{"compound": "OsSn", "space_group": "#198", "method": "r²SCAN", "formation enthalpy [eV atom⁻¹]": 0.46}